Calculated properties

Task: estimate the DFT (PBEsol) result for an arsenic substitutional on sulfur (site 4 of 4) in HgCd4S4Se [P1] (1 of 12 replaced).
Answer: substitution energy 1.81 eV